Relaxed structures from a DFT study of these cases:
- a Si dangling bond (backed by one Ge, one O and one Si) with Sb in place of the Si near the interface of HfO2/SiO2 on Si0.5Ge0.5(001) strained to Si
- a Si dangling bond (backed by one Ge, one O and one Si) near the interface of HfO2/SiO2 on Si0.5Ge0.5(001) strained to Si

They can include metastable forms and reference structures, such as a clean host or a free molecule. Learned potentials proposed many of the starting structures, and made any amorphous part.

A periodic cell (Ge40H3Hf33O130SbSi81, charge -1, net moment 1 μB), relaxed in HSE06:
288
Lattice="10.8885 0 0 0 10.8885 0 1.0953 -0.3708 38.3968" pbc="T T T"
O 2.893 2.753 0.034
O 8.358 8.139 0.076
Si 9.506 9.285 0.144
Si 4.074 3.87 0.173
Si 2.018 7.081 0.242
Si 1.641 1.748 0.296
Si 4.082 9.461 0.253
Si 7.524 1.827 0.448
Si 7.255 6.988 0.366
Si 9.156 3.635 0.465
Si 0.256 8.135 1.45
Si 2.885 0.114 1.527
Si 8.529 0.064 1.581
Si 5.693 2.776 1.567
Si 3.075 5.513 1.579
Ge 5.651 8.252 1.558
Ge 0.121 2.823 1.698
Si 8.358 5.436 1.704
Si 4.308 1.408 2.939
Ge 1.591 9.538 2.911
Ge 1.608 4.228 2.995
Si 9.818 6.82 2.954
Ge 4.366 6.86 3.049
Ge 7.071 9.631 2.966
Ge 9.8 1.341 3.13
Ge 6.982 4.115 3.092
Si 2.976 2.78 4.328
Si 8.448 8.204 4.317
Si 5.646 0.061 4.373
Si 8.419 2.767 4.448
Si 0.236 5.532 4.43
Si 2.983 8.254 4.383
Ge 0.316 -0.017 4.479
Ge 5.693 5.518 4.526
Ge 1.679 1.447 5.833
Ge 7.04 1.393 5.799
Ge 4.249 4.125 5.832
Si 9.794 4.141 5.812
Ge 1.636 6.885 5.8
Ge 9.735 9.537 5.821
Si 4.337 9.587 5.802
Ge 7.131 6.914 5.853
Si 3.027 0.062 7.223
Si 8.427 0.067 7.211
Si 0.246 2.786 7.214
Ge 5.681 2.781 7.225
Si 2.979 5.545 7.236
Si 8.477 5.499 7.222
Si 5.686 8.244 7.224
Ge 0.254 8.214 7.254
Si 9.775 1.424 8.593
Ge 1.64 4.154 8.617
Ge 7.085 4.162 8.624
Si 4.359 6.861 8.625
Ge 1.641 9.619 8.645
Ge 7.096 9.585 8.626
Ge 4.336 1.424 8.679
Ge 9.773 6.856 8.692
Si 11.092 0.078 10.002
Si 8.423 2.751 10.003
Si 5.716 5.515 10.029
Si 3.017 8.219 10.007
Ge 5.764 0.083 10.08
Si 3.039 2.867 10.056
Ge 11.163 5.485 10.096
Si 8.444 8.262 10.085
Ge 1.614 1.465 11.322
Ge 9.695 4.125 11.447
Ge 4.374 9.567 11.431
Si 4.442 4.17 11.482
Ge 1.667 6.902 11.47
Ge 7.091 6.853 11.463
Si 9.77 9.647 11.469
Ge 7.125 1.457 11.55
Si 3.017 0.148 12.676
Ge 11.079 2.726 12.805
Si 3.086 5.542 12.822
Si 11.11 8.263 12.809
Si 8.431 5.507 12.914
Ge 5.745 8.226 12.927
Si 8.434 0.043 12.979
Si 5.768 2.828 12.968
Ge 1.707 9.639 14.037
Ge 1.658 4.137 14.055
Si 4.352 1.363 14.179
Si 9.812 6.901 14.225
Ge 9.811 1.382 14.392
Ge 4.295 6.913 14.386
Ge 7.165 4.161 14.465
Ge 7.097 9.582 14.482
Si 2.726 2.526 15.387
Si 0.634 0.201 15.522
Si 3.343 8.819 15.541
Si 5.125 10.479 15.539
Sb 0.866 6.022 15.625
Si 5.918 5.815 15.694
Si 8.806 2.959 15.85
Si 8.305 7.903 15.778
O 1.68 1.387 15.909
O 7.093 6.866 16.109
O 3.143 3.295 16.748
O 9.849 3.835 16.723
H 5.373 0.061 16.929
O 7.9 2.028 16.857
O 11.278 10.267 16.917
O 2.589 8.724 17.022
O 5.144 5.469 17.08
O 8.971 8.206 17.248
Si 1.34 9.346 17.872
O 9.908 5.914 18.135
O 6.077 3.309 18.168
Si 2.483 3.381 18.238
O 0.948 3.861 18.23
Si 7.512 2.574 18.336
Si 10.188 4.295 18.435
Si 5.154 4.598 18.432
Si 9.813 7.48 18.451
O 11.281 8.188 18.498
O 2.661 1.917 18.904
O 8.761 3.442 18.885
O 3.629 4.335 18.939
O 1.99 10.233 19.058
O 7.152 1.361 19.314
O 5.954 5.41 19.589
Si 2.066 0.762 19.839
O 9.059 7.705 19.904
O 10.487 4.554 20.141
O 11.439 1.233 20.191
O 6.648 9.928 20.33
O 9.09 0.255 20.629
Si 7.469 0.432 20.567
Si 6.34 5.112 21.12
O 2.922 0.595 21.195
Si 10.334 1.006 21.312
O 7.779 4.542 21.537
Si 9.212 7.93 21.497
O 5.229 4.093 21.748
Hf 5.965 8.71 21.678
O 6.286 6.597 21.789
Hf 9.78 4.443 21.86
O 10.335 8.929 21.897
O 7.098 1.063 21.997
O 3.215 5.735 21.988
O 9.984 2.389 22.156
O 4.084 8.213 22.188
O 9.375 6.513 22.338
O 7.854 8.436 22.333
O 2.814 3.128 22.501
Si 3.853 4.345 22.513
O 1.5 7.664 22.486
O 10.945 0.252 22.618
Si 2.967 7.163 22.687
O 5.353 10.232 22.917
Hf 3.128 1.006 23.101
O 11.241 4.738 23.37
Hf 11.54 9.231 23.433
Hf 7.584 6.515 23.557
O 2.549 9.938 23.603
Hf 6.546 0.796 23.871
O 4.88 1.925 23.899
O 1.547 1.777 24.008
O 6.421 4.954 24.131
Hf 10.389 1.546 24.203
O 3.809 4.584 24.164
O 8.364 1.952 24.321
O 8.815 4.843 24.308
O 5.858 7.566 24.283
Hf 1.801 3.798 24.442
O 3.314 7.193 24.359
Hf 4.408 9.155 24.441
Hf 10.397 6.003 24.963
O 8.681 7.4 25.031
O 11.416 7.83 24.967
O 10.61 10.624 25.033
O 6.193 10.102 25.228
Hf 7.487 3.589 25.307
Hf 5.023 5.905 25.285
O 3.698 0.309 25.381
O 10.98 3.043 25.548
O 1.347 5.468 25.696
O 6.547 1.635 25.866
Hf 4.517 2.184 26.021
O 2.683 2.985 26.181
O 5.565 3.993 26.259
Hf 2.112 7.293 26.3
O 3.677 8.744 26.341
O 6.667 6.266 26.628
O 3.72 6.006 26.805
O 8.596 9.753 26.81
O 9.79 6.006 26.871
Hf 8.295 7.556 27.032
Hf 6.816 -0.257 27.072
Hf 10.514 10.422 27.079
O 1.446 0.76 27.175
O 7.965 3.738 27.217
O 1.262 9.113 27.175
Hf 3.007 10.454 27.215
O 9.924 1.448 27.368
Hf 0.924 2.701 27.441
O 4.662 0.895 27.671
O 6.499 8.81 27.878
Hf 6.497 4.905 28.19
O 9.963 7.93 28.305
O 1.891 6.867 28.358
O 7.252 1.128 28.507
O 10.379 3.912 28.495
O 2.234 3.772 28.619
Hf 8.862 2.499 28.684
O 4.896 3.671 28.796
Hf 3.36 5.463 28.787
O 8.026 6.158 28.825
Hf 9.961 5.867 29.012
O 5.203 6.391 29.147
O 2.764 9.691 29.179
O 10.612 10.32 29.178
Hf 11.703 8.509 29.273
Hf 5.588 1.873 29.516
O 0.926 1.863 29.686
O 7.291 3.464 29.723
Hf 5.778 8.319 29.701
O 5.394 10.467 29.959
O 3.73 1.494 30.229
O 11.041 6.944 30.416
Hf 2.364 2.969 30.507
O 9.263 1.862 30.575
O 2.886 5.108 30.681
O 7.385 8.212 30.701
Hf 3.596 10.347 30.828
Hf 10.892 0.482 30.886
O 9.552 4.623 31.08
O 4.42 8.469 31.209
O 0.918 9.353 31.189
O 5.865 2.485 31.565
Hf 7.936 3.237 31.703
O 1.952 0.835 31.932
O 1.087 3.678 31.981
Si 10.602 4.481 32.284
Si 7.731 8.415 32.261
O 3.535 3.397 32.373
O 7.104 4.919 32.427
Hf 11.178 7.86 32.446
O 9.191 7.858 32.522
O 9.896 0.098 32.596
O 2.42 7.21 32.576
O 7.484 9.958 32.651
Si 4.845 2.601 32.836
Hf 2.531 5.185 32.768
O 11.262 5.806 32.916
O 7.839 1.714 32.957
O 3.242 9.841 33.014
O 6.534 7.593 33.087
Si 8.433 0.255 33.25
O 4.262 1.131 33.218
Si 2.761 0.472 33.312
O 4.767 5.955 33.276
Hf 4.085 7.951 33.268
O 9.826 3.574 33.414
Si 6.414 5.944 33.43
O 5.451 3.31 34.175
O 11.219 8.7 34.25
O 1.958 0.777 34.645
O 2.471 5.222 34.735
O 7.228 5.855 34.845
O 8.296 0.078 34.876
Si 10.034 3.433 35.068
O 3.453 7.635 35.131
O 11.554 2.873 35.432
O 8.839 2.508 35.596
O 9.678 4.912 35.6
O 9.305 7.464 35.587
O 3.525 2.533 35.675
Si 5.148 2.795 35.708
Si 10.801 8.139 35.693
O 6.24 1.576 35.841
Si 2.001 1.94 35.783
Si 8.533 6.059 35.804
Si 2.489 6.471 35.757
Si 7.851 1.251 35.891
O 11.872 6.988 36.06
O 10.866 9.217 36.941
O 5.488 3.79 36.958
O 1.936 1.24 37.243
O 2.93 5.924 37.225
O 7.939 5.981 37.313
O 8.177 0.806 37.399
H 5.781 9.644 37.409
H 10.718 3.683 37.527
O 4.058 7.976 38.225

A periodic cell (Ge40H3Hf33O130SbSi81, charge -2), relaxed in HSE06:
288
Lattice="10.8885 0 0 0 10.8885 0 1.0953 -0.3708 38.3968" pbc="T T T"
O 2.9 2.761 0.013
O 8.371 8.14 0.056
Si 9.512 9.293 0.141
Si 4.081 3.878 0.171
Si 2.026 7.092 0.245
Si 1.651 1.757 0.298
Si 4.091 9.469 0.252
Si 7.263 6.997 0.366
Si 7.529 1.833 0.452
Si 9.163 3.642 0.466
Si 0.264 8.149 1.447
Si 2.895 0.123 1.526
Si 8.537 0.071 1.581
Si 5.7 2.787 1.567
Si 3.086 5.522 1.576
Ge 5.662 8.263 1.557
Ge 0.132 2.834 1.698
Si 8.367 5.447 1.702
Si 4.317 1.418 2.939
Ge 1.6 9.55 2.912
Ge 1.621 4.24 2.995
Si 9.828 6.834 2.95
Ge 4.379 6.868 3.047
Ge 7.081 9.641 2.969
Ge 9.811 1.349 3.129
Ge 6.991 4.126 3.092
Si 2.986 2.79 4.331
Si 8.458 8.214 4.32
Si 5.657 0.073 4.374
Si 8.431 2.779 4.448
Si 0.25 5.55 4.423
Si 2.994 8.263 4.38
Ge 0.327 -0.005 4.483
Ge 5.704 5.528 4.529
Ge 7.051 1.406 5.8
Ge 1.69 1.458 5.838
Ge 4.26 4.134 5.836
Si 9.811 4.158 5.803
Ge 1.65 6.898 5.801
Ge 9.746 9.547 5.825
Si 4.346 9.596 5.8
Ge 7.142 6.926 5.858
Si 3.039 0.069 7.226
Si 8.437 0.079 7.213
Si 0.257 2.808 7.21
Ge 5.694 2.792 7.231
Si 8.499 5.51 7.218
Si 2.989 5.557 7.24
Si 5.693 8.257 7.226
Ge 0.269 8.227 7.258
Si 9.787 1.448 8.583
Ge 1.651 4.168 8.621
Ge 7.107 4.178 8.619
Si 4.368 6.874 8.631
Ge 7.106 9.595 8.629
Ge 4.345 1.431 8.683
Ge 9.79 6.866 8.694
Ge 1.653 9.631 8.655
Si 11.101 0.108 9.992
Si 8.437 2.764 10.005
Si 5.74 5.528 10.02
Si 3.016 8.216 10.022
Ge 5.77 0.087 10.086
Si 3.056 2.881 10.057
Ge 0.291 5.5 10.106
Si 8.464 8.279 10.082
Ge 1.623 1.486 11.325
Ge 4.382 9.568 11.439
Ge 7.135 1.466 11.549
Ge 9.708 4.135 11.454
Si 4.463 4.193 11.468
Ge 1.671 6.907 11.507
Ge 7.116 6.864 11.459
Si 9.794 9.67 11.452
Si 3.016 0.154 12.676
Ge 11.101 2.752 12.824
Si 3.087 5.526 12.839
Si 11.093 8.266 12.822
Si 8.453 5.524 12.924
Ge 5.759 8.217 12.928
Si 8.444 0.044 12.967
Si 5.77 2.838 12.957
Ge 1.708 9.63 14.03
Ge 1.649 4.177 14.1
Si 4.352 1.375 14.172
Si 9.845 6.898 14.244
Ge 9.819 1.383 14.384
Ge 4.286 6.916 14.381
Ge 7.175 4.164 14.458
Ge 7.105 9.586 14.477
Si 2.717 2.529 15.381
Si 0.642 0.198 15.514
Si 3.345 8.815 15.526
Si 5.126 10.489 15.531
Sb 0.974 6.168 15.557
Si 5.921 5.821 15.679
Si 8.798 2.943 15.849
Si 8.313 7.892 15.765
O 1.685 1.379 15.923
O 7.088 6.871 16.118
O 3.155 3.273 16.757
O 9.831 3.784 16.759
H 5.4 0.092 16.91
O 7.879 2.018 16.859
O 11.278 10.26 16.913
O 2.616 8.75 17.03
O 5.152 5.455 17.071
O 8.97 8.194 17.249
Si 1.341 9.336 17.859
O 6.065 3.292 18.191
Si 2.477 3.373 18.233
O 9.87 5.886 18.177
Si 7.505 2.564 18.337
O 0.939 3.824 18.256
Si 10.18 4.271 18.414
Si 5.144 4.587 18.418
Si 9.821 7.458 18.433
O 11.287 8.174 18.493
O 2.673 1.912 18.917
O 8.747 3.422 18.921
O 3.621 4.334 18.94
O 1.968 10.222 19.068
O 7.145 1.343 19.315
O 5.945 5.402 19.583
Si 2.06 0.755 19.83
O 9.078 7.703 19.907
O 11.437 1.238 20.194
O 10.487 4.528 20.153
O 6.649 9.917 20.336
O 9.088 0.245 20.643
Si 7.468 0.423 20.565
Si 6.313 5.11 21.112
O 2.91 0.584 21.198
Si 10.335 1.002 21.31
Si 9.216 7.917 21.494
O 7.758 4.592 21.588
O 5.215 4.08 21.745
Hf 5.954 8.697 21.667
O 6.227 6.589 21.794
Hf 9.775 4.432 21.852
O 10.306 8.938 21.931
O 7.092 1.056 21.997
O 3.205 5.732 21.993
O 9.972 2.378 22.165
O 4.068 8.217 22.212
O 7.836 8.394 22.318
O 9.399 6.508 22.354
O 2.799 3.124 22.503
Si 3.841 4.338 22.51
O 1.486 7.661 22.492
O 10.96 0.256 22.618
Si 2.952 7.158 22.692
O 5.355 10.218 22.916
Hf 3.114 1 23.092
O 11.236 4.727 23.371
Hf 11.532 9.233 23.439
Hf 7.573 6.478 23.521
O 2.545 9.935 23.613
Hf 6.537 0.786 23.864
O 4.87 1.914 23.896
O 1.544 1.773 24.02
O 6.409 4.933 24.141
Hf 10.383 1.544 24.197
O 3.802 4.574 24.164
O 8.356 1.938 24.328
O 8.807 4.823 24.312
O 5.848 7.546 24.285
Hf 1.794 3.792 24.444
O 3.298 7.181 24.365
Hf 4.404 9.139 24.433
Hf 10.385 6.001 24.942
O 8.656 7.376 25.015
O 11.401 7.83 24.973
O 10.601 10.621 25.033
O 6.186 10.091 25.226
Hf 7.481 3.576 25.309
Hf 5.017 5.896 25.286
O 3.693 0.304 25.39
O 10.972 3.034 25.552
O 1.332 5.465 25.693
O 6.536 1.625 25.865
Hf 4.507 2.176 26.016
O 2.675 2.982 26.188
O 5.558 3.984 26.273
Hf 2.101 7.286 26.296
O 3.669 8.736 26.339
O 6.653 6.262 26.636
O 3.709 5.998 26.806
O 8.589 9.744 26.803
O 9.779 6.003 26.859
Hf 8.286 7.544 27.012
Hf 6.812 -0.261 27.065
Hf 10.506 10.414 27.076
O 1.439 0.753 27.178
O 7.959 3.731 27.221
O 1.257 9.109 27.176
Hf 3.003 10.447 27.211
O 9.916 1.438 27.372
Hf 0.918 2.693 27.44
O 4.654 0.895 27.676
O 6.485 8.812 27.876
Hf 6.488 4.898 28.192
O 9.959 7.927 28.294
O 1.881 6.861 28.357
O 7.245 1.122 28.506
O 10.373 3.908 28.492
O 2.225 3.771 28.621
Hf 8.856 2.494 28.684
O 4.886 3.672 28.81
Hf 3.353 5.46 28.787
O 8.022 6.15 28.823
Hf 9.956 5.866 28.998
O 5.196 6.39 29.15
O 2.76 9.684 29.179
O 10.604 10.315 29.179
Hf 11.696 8.504 29.27
Hf 5.581 1.865 29.516
O 0.921 1.859 29.689
O 7.285 3.458 29.724
Hf 5.771 8.318 29.698
O 5.388 10.467 29.965
O 3.722 1.49 30.231
O 11.03 6.941 30.41
Hf 2.36 2.967 30.506
O 9.259 1.856 30.574
O 2.877 5.106 30.682
O 7.379 8.214 30.698
Hf 3.587 10.343 30.829
Hf 10.887 0.477 30.886
O 9.548 4.615 31.08
O 4.414 8.467 31.207
O 0.915 9.348 31.187
O 5.861 2.48 31.565
Hf 7.931 3.234 31.703
O 1.946 0.828 31.933
O 1.083 3.672 31.982
Si 10.598 4.474 32.284
Si 7.727 8.413 32.259
O 3.532 3.394 32.371
O 7.099 4.917 32.423
Hf 11.174 7.855 32.445
O 9.186 7.855 32.517
O 9.893 0.094 32.595
O 2.416 7.206 32.573
O 7.481 9.955 32.652
Si 4.842 2.597 32.836
Hf 2.526 5.181 32.771
O 11.259 5.801 32.912
O 7.835 1.71 32.954
O 3.238 9.837 33.015
O 6.531 7.591 33.083
O 4.257 1.126 33.215
Si 8.43 0.253 33.252
Si 2.757 0.468 33.314
O 4.765 5.952 33.275
Hf 4.081 7.947 33.267
O 9.822 3.571 33.415
Si 6.412 5.941 33.43
O 5.451 3.307 34.172
O 11.216 8.7 34.243
O 1.955 0.775 34.646
O 2.469 5.224 34.735
O 7.228 5.855 34.841
O 8.294 0.078 34.877
Si 10.033 3.433 35.069
O 3.449 7.636 35.126
O 11.553 2.872 35.426
O 8.834 2.51 35.591
O 9.677 4.914 35.594
O 9.303 7.467 35.575
O 3.524 2.536 35.663
Si 5.148 2.796 35.709
Si 10.798 8.143 35.691
O 6.238 1.574 35.837
Si 2.001 1.94 35.785
Si 8.533 6.062 35.805
Si 2.486 6.473 35.76
Si 7.849 1.251 35.895
O 11.867 6.989 36.051
O 5.494 3.796 36.949
O 10.868 9.225 36.93
O 1.941 1.242 37.241
O 2.93 5.932 37.225
O 7.94 5.988 37.31
O 8.18 0.811 37.399
H 5.787 9.651 37.406
H 10.716 3.682 37.521
O 4.071 7.981 38.213
